DFT results

Formula, Case, Method, Result
an isolated pair of neutral Rh and Sb atoms, "lowest electronic state found, spin-unrestricted", scalar-relativistic r²SCAN, ⟨S²⟩(R = 1.4 Å) 2.01; ⟨S²⟩(R = 1.5 Å) 0.00; ⟨S²⟩(R = 1.6 Å) 0.00; ⟨S²⟩(R = 1.8 Å) 0.00; ⟨S²⟩(R = 2 Å) 0.00; ⟨S²⟩(R = 2.2 Å) 0.03
neutral Ca atom interacting with a neutral Co atom in vacuum, "lowest-energy state found, separate α and β spatial orbitals", scalar-relativistic r²SCAN, ⟨S²⟩(R = 1.1 Å) 0.75; ⟨S²⟩(R = 1.2 Å) 0.75; ⟨S²⟩(R = 1.3 Å) 0.75; ⟨S²⟩(R = 1.4 Å) 0.75; ⟨S²⟩(R = 1.5 Å) 0.76; ⟨S²⟩(R = 1.6 Å) 0.76
neutral Li atom interacting with a neutral Zn atom in vacuum, "lowest-energy state found, separate α and β spatial orbitals", scalar-relativistic r²SCAN, ⟨S²⟩(R = 0.7 Å) 0.76; ⟨S²⟩(R = 0.8 Å) 0.76; ⟨S²⟩(R = 0.9 Å) 0.76; ⟨S²⟩(R = 1 Å) 0.76; ⟨S²⟩(R = 1.1 Å) 0.76; ⟨S²⟩(R = 1.2 Å) 0.76
neutral K atom interacting with a neutral In atom in vacuum, "lowest-energy state found, separate α and β spatial orbitals", scalar-relativistic r²SCAN, ⟨S²⟩(R = 2 Å) 2.01; ⟨S²⟩(R = 2.2 Å) 2.01; ⟨S²⟩(R = 2.4 Å) 2.01; ⟨S²⟩(R = 2.6 Å) 2.01; ⟨S²⟩(R = 2.8 Å) 2.01; ⟨S²⟩(R = 3 Å) 2.01
neutral Ge atom interacting with a neutral Zr atom in vacuum, "lowest-energy state found, separate α and β spatial orbitals", scalar-relativistic r²SCAN, ⟨S²⟩(R = 1.3 Å) 2.01; ⟨S²⟩(R = 1.4 Å) 2.01; ⟨S²⟩(R = 1.5 Å) 2.01; ⟨S²⟩(R = 1.6 Å) 2.01; ⟨S²⟩(R = 1.8 Å) 2.01; ⟨S²⟩(R = 2 Å) 2.01
neutral Cl atom interacting with a neutral Cs atom in vacuum, "lowest-energy state found, separate α and β spatial orbitals", scalar-relativistic r²SCAN, ⟨S²⟩(R = 0.6 Å) 2.01; ⟨S²⟩(R = 0.7 Å) 2.01; ⟨S²⟩(R = 0.8 Å) 2.01; ⟨S²⟩(R = 0.9 Å) 2.00; ⟨S²⟩(R = 1 Å) 2.00; ⟨S²⟩(R = 1.1 Å) 2.00
neutral Ca atom interacting with a neutral Tl atom in vacuum, "lowest-energy state found, separate α and β spatial orbitals", scalar-relativistic r²SCAN, ⟨S²⟩(R = 1.3 Å) 0.76; ⟨S²⟩(R = 1.4 Å) 3.76; ⟨S²⟩(R = 1.5 Å) 3.76; ⟨S²⟩(R = 1.6 Å) 3.76; ⟨S²⟩(R = 1.8 Å) 3.76; ⟨S²⟩(R = 2 Å) 3.76
neutral Na atom interacting with a neutral Ga atom in vacuum, "lowest-energy state found, separate α and β spatial orbitals", scalar-relativistic r²SCAN, ⟨S²⟩(R = 0.45 Å) 2.01; ⟨S²⟩(R = 0.5 Å) 2.01; ⟨S²⟩(R = 0.6 Å) 0.00; ⟨S²⟩(R = 0.7 Å) 6.00; ⟨S²⟩(R = 0.8 Å) 2.04; ⟨S²⟩(R = 0.9 Å) 2.02
neutral V atom interacting with a neutral Au atom in vacuum, "lowest-energy state found, separate α and β spatial orbitals", scalar-relativistic r²SCAN, ⟨S²⟩(R = 2.2 Å) 6.02
an isolated pair of neutral F and Rh atoms, "lowest electronic state found, spin-unrestricted", scalar-relativistic r²SCAN, ⟨S²⟩(R = 1.1 Å) 2.02; ⟨S²⟩(R = 1.2 Å) 2.02; ⟨S²⟩(R = 1.3 Å) 2.02; ⟨S²⟩(R = 1.4 Å) 2.02; ⟨S²⟩(R = 1.5 Å) 2.02; ⟨S²⟩(R = 1.6 Å) 2.02
an isolated pair of neutral C and O atoms, "lowest electronic state found, spin-unrestricted", scalar-relativistic r²SCAN, ⟨S²⟩(R = 0.05 Å) 2.02; ⟨S²⟩(R = 0.07 Å) 0.00; ⟨S²⟩(R = 0.1 Å) 0.00; ⟨S²⟩(R = 0.125 Å) 0.00; ⟨S²⟩(R = 0.15 Å) 0.00; ⟨S²⟩(R = 0.2 Å) 0.00
an isolated pair of neutral B and Ge atoms, "lowest electronic state found, spin-unrestricted", scalar-relativistic r²SCAN, ⟨S²⟩(R = 0.1 Å) 0.75; ⟨S²⟩(R = 0.125 Å) 0.75; ⟨S²⟩(R = 0.15 Å) 0.75; ⟨S²⟩(R = 0.2 Å) 0.75; ⟨S²⟩(R = 0.25 Å) 0.75; ⟨S²⟩(R = 0.3 Å) 0.75
neutral Se atom interacting with a neutral Xe atom in vacuum, "lowest-energy state found, separate α and β spatial orbitals", scalar-relativistic r²SCAN, ⟨S²⟩(R = 3.5 Å) 2.01
neutral V atom interacting with a neutral Pt atom in vacuum, "lowest-energy state found, separate α and β spatial orbitals", scalar-relativistic r²SCAN, ⟨S²⟩(R = 0.3 Å) 3.77; ⟨S²⟩(R = 0.35 Å) 3.76; ⟨S²⟩(R = 0.4 Å) 0.76; ⟨S²⟩(R = 0.45 Å) 0.75; ⟨S²⟩(R = 0.5 Å) 3.76; ⟨S²⟩(R = 0.6 Å) 8.75
neutral Ni atom interacting with a neutral Hg atom in vacuum, "lowest-energy state found, separate α and β spatial orbitals", scalar-relativistic r²SCAN, ⟨S²⟩(R = 1.4 Å) 0.00; ⟨S²⟩(R = 1.5 Å) 0.00; ⟨S²⟩(R = 1.6 Å) 0.14; ⟨S²⟩(R = 1.8 Å) 0.53; ⟨S²⟩(R = 2 Å) 2.02; ⟨S²⟩(R = 2.2 Å) 2.02
neutral Fe atom interacting with a neutral Pb atom in vacuum, "lowest-energy state found, separate α and β spatial orbitals", scalar-relativistic r²SCAN, ⟨S²⟩(R = 0.35 Å) 2.01; ⟨S²⟩(R = 0.4 Å) 2.01; ⟨S²⟩(R = 0.45 Å) 0.00; ⟨S²⟩(R = 0.5 Å) 0.00; ⟨S²⟩(R = 0.6 Å) 0.00; ⟨S²⟩(R = 0.7 Å) 0.00
neutral Y atom interacting with a neutral Sb atom in vacuum, "lowest-energy state found, separate α and β spatial orbitals", scalar-relativistic r²SCAN, ⟨S²⟩(R = 2.2 Å) 0.00; ⟨S²⟩(R = 2.4 Å) 0.00
an isolated pair of neutral Zn and Cs atoms, "lowest electronic state found, spin-unrestricted", scalar-relativistic r²SCAN, ⟨S²⟩(R = 3.5 Å) 0.75; ⟨S²⟩(R = 3.75 Å) 0.75
an isolated pair of neutral Na and Tc atoms, "lowest electronic state found, spin-unrestricted", scalar-relativistic r²SCAN, ⟨S²⟩(R = 0.2 Å) 6.00; ⟨S²⟩(R = 0.25 Å) 0.00; ⟨S²⟩(R = 0.3 Å) 0.00; ⟨S²⟩(R = 0.35 Å) 0.00; ⟨S²⟩(R = 0.4 Å) 0.00; ⟨S²⟩(R = 0.45 Å) 2.01
neutral Tc atom interacting with a neutral Ta atom in vacuum, "lowest-energy state found, separate α and β spatial orbitals", scalar-relativistic r²SCAN, ⟨S²⟩(R = 0.8 Å) 0.79; ⟨S²⟩(R = 0.9 Å) 0.53; ⟨S²⟩(R = 1 Å) 0.45; ⟨S²⟩(R = 1.1 Å) 0.46; ⟨S²⟩(R = 1.2 Å) 0.48; ⟨S²⟩(R = 1.3 Å) 0.44
an isolated pair of neutral F and Ar atoms, "lowest electronic state found, spin-unrestricted", scalar-relativistic r²SCAN, ⟨S²⟩(R = 0.8 Å) 0.75; ⟨S²⟩(R = 0.9 Å) 0.75; ⟨S²⟩(R = 1 Å) 0.75; ⟨S²⟩(R = 1.1 Å) 0.75; ⟨S²⟩(R = 1.2 Å) 0.75; ⟨S²⟩(R = 1.3 Å) 0.75
an isolated pair of neutral Rh and I atoms, "lowest electronic state found, spin-unrestricted", scalar-relativistic r²SCAN, ⟨S²⟩(R = 0.8 Å) 0.00; ⟨S²⟩(R = 0.9 Å) 0.00; ⟨S²⟩(R = 1 Å) 0.00; ⟨S²⟩(R = 1.1 Å) 0.00; ⟨S²⟩(R = 1.2 Å) 0.00; ⟨S²⟩(R = 1.3 Å) 2.00
neutral Ni atom interacting with a neutral Te atom in vacuum, "lowest-energy state found, separate α and β spatial orbitals", scalar-relativistic r²SCAN, ⟨S²⟩(R = 1.3 Å) 2.01; ⟨S²⟩(R = 1.4 Å) 2.01; ⟨S²⟩(R = 1.5 Å) 2.01; ⟨S²⟩(R = 1.6 Å) 2.01; ⟨S²⟩(R = 1.8 Å) 2.01; ⟨S²⟩(R = 2 Å) 2.02
neutral He atom interacting with a neutral Tl atom in vacuum, "lowest-energy state found, separate α and β spatial orbitals", scalar-relativistic r²SCAN, ⟨S²⟩(R = 0.35 Å) 3.75; ⟨S²⟩(R = 0.4 Å) 3.75; ⟨S²⟩(R = 0.45 Å) 3.75; ⟨S²⟩(R = 0.5 Å) 3.75; ⟨S²⟩(R = 0.6 Å) 3.75; ⟨S²⟩(R = 0.7 Å) 0.75